First-principles data

rutile MgF$_2$, C-on-Mg substitution (C$_{Mg}$), in the growth that favours it most, with chemical potentials relative to the elements of 0 eV for C and -6.51 eV for Mg
functional: r2SCAN with HSE06 band edges
remark: not checked against measurements
formation energy (charge +2, Fermi level at VBM): -1.77 eV
formation energy (charge +1, Fermi level at VBM): 2.09 eV
formation energy (charge 0, Fermi level at VBM): 6.59 eV
formation energy (charge -1, Fermi level at VBM): 12.43 eV
formation energy with the Fermi level at midgap: 6.59 eV

ordered Hf$_{0.5}$Zr$_{0.5}$O$_2$ in Cmmm, No. 65, Rh-on-Zr substitution (Rh$_{Zr}$), with the pure elements as reservoirs
functional: hybrid DFT (HSE06)
remark: a hybrid suits this metal reservoir poorly; not checked against measurements
formation energy (charge -2, Fermi level at VBM): 14.87 eV
formation energy (charge -3, Fermi level at VBM): 19.34 eV

Bi$_3$SbTe$_6$ in R-3m, No. 166, O-on-Te substitution (O$_{Te}$), an ordered alloy, on the 6c site with 3 Bi neighbours at a mean 3.07 Å, in the growth that favours it most, with chemical potentials relative to the elements of -2.2 eV for O and 0 eV for Te
functional: r2SCAN+rVV10 with HSE06 band edges
remark: a lower state may be missing; not checked against measurements
formation energy (charge 0, Fermi level at VBM): 1.58 eV
formation energy with the Fermi level at midgap: 1.58 eV

cubic ZnS, interstitial F (F$_{i}$), in the growth that favours it most, with chemical potentials relative to the elements of -2.92 eV for F
functional: r2SCAN with HSE06 band edges
remark: a lower state may be missing; not checked against measurements
formation energy (charge +1, Fermi level at VBM): 1.63 eV
formation energy (charge -1, Fermi level at VBM): 2.70 eV
formation energy with the Fermi level at midgap: 1.01 eV

Ge4Se3S in P-1, Bi on S's site, an ordered alloy, in the growth that favours it most, with chemical potentials relative to the elements of -0.37 eV for Bi and -0.6 eV for S
functional: r2SCAN+rVV10 with HSE06 band edges
remark: not checked against measurements
formation energy (charge +1, Fermi level at VBM): 1.67 eV
formation energy (charge 0, Fermi level at VBM): 1.98 eV
formation energy (charge -1, Fermi level at VBM): 2.29 eV
formation energy with the Fermi level at midgap: 1.56 eV

ordered Ga$_{0.25}$Al$_{0.75}$P in P-43m, No. 215, Ni-on-Ga substitution (Ni$_{Ga}$), an ordered alloy, in the growth that favours it most, with chemical potentials relative to the elements of -0.66 eV for Ni and -0.74 eV for Ga
functional: r2SCAN with HSE06 band edges
remark: not checked against measurements
formation energy (charge +2, Fermi level at VBM): 2.22 eV
formation energy (charge 0, Fermi level at VBM): 1.90 eV
formation energy (charge -1, Fermi level at VBM): 2.97 eV
formation energy (charge -2, Fermi level at VBM): 4.99 eV
formation energy with the Fermi level at midgap: 1.82 eV

Ga3AlP4 in P-43m, interstitial Pd, an ordered alloy, in the growth that favours it most, with chemical potentials relative to the elements of -0.74 eV for Pd
functional: r2SCAN with HSE06 band edges
remark: a lower state may be missing; not checked against measurements
formation energy (charge 0, Fermi level at VBM): 1.95 eV
formation energy with the Fermi level at midgap: 1.95 eV

α-As$_2$Te$_3$, K-on-As substitution (K$_{As}$), on the 4i site with 3 Te neighbours at a mean 2.67 Å, in the growth that favours it most, with chemical potentials relative to the elements of -2.15 eV for K and 0 eV for As
functional: r2SCAN+rVV10 with HSE06 band edges
remark: a lower state may be missing; not checked against measurements
formation energy (charge -2, Fermi level at VBM): 1.74 eV
formation energy with the Fermi level at midgap: 0.98 eV

orthorhombic Sb2Se3 in Pnma, Te on Se's site, on the 4c site with 3 Sb neighbours at a mean 2.87 Å, in the growth that favours it most, with chemical potentials relative to the elements of -0.25 eV for Te and -0.48 eV for Se
functional: r2SCAN+rVV10 with HSE06 band edges
remark: not checked against measurements
formation energy (charge +2, Fermi level at VBM): -0.29 eV
formation energy (charge 0, Fermi level at VBM): 0.21 eV
formation energy with the Fermi level at midgap: 0.21 eV

ordered Ga$_{0.5}$Al$_{0.5}$Sb in P-4m2, No. 115, Gd-on-Al substitution (Gd$_{Al}$), an ordered alloy, in the growth that favours it most, with chemical potentials relative to the elements of -2.44 eV for Gd and -0.1 eV for Al
functional: r2SCAN+rVV10 with HSE06 band edges
remark: not converged with the cell's size; the guest's 4f shell is frozen; not checked against measurements
formation energy (charge -1, Fermi level at VBM): 3.79 eV

luzonite Ga$_{0.75}$Al$_{0.25}$As, Mn-on-Al substitution (Mn$_{Al}$), an ordered alloy, with the pure elements as reservoirs
functional: hybrid DFT (HSE06)
remark: not converged with the cell's size; a hybrid suits this metal reservoir poorly; not checked against measurements
formation energy (charge 0, Fermi level at VBM): 1.12 eV

ordered In$_{0.5}$Al$_{0.5}$P in P-4m2, No. 115, interstitial Si (Si$_{i}$), with the pure elements as reservoirs
functional: hybrid DFT (HSE06)
remark: a lower state may be missing; not checked against measurements
formation energy (charge -2, Fermi level at VBM): 8.04 eV